First-principles data

crystal & case & method & remark & QTAIM charge of the attacked Sr center [e] & Bader charge on the leaving O atom [e] & atoms-in-molecules (AIM) net charge of the molecule's fluorine [e] & Bader effective charge of the H atom that undergoes transfer [e] \\
\hline
amorphous SrTiO3 & reaction Sr-O + HF → Sr-F + H-O of one molecule with one Sr-O bond, at one 2.65 Å bond picked as typical, with the attacked Sr bonded to 7 O, and the leaving O to 1 Ti and 3 Sr at angles of 101°, 116° and 125° to the bond, in the product & r2SCAN+rVV10 & a learned potential made the glass; other bonds change too; the molecule falls apart with no barrier & 1.65 & -1.35 & -0.85 & 0.64 \\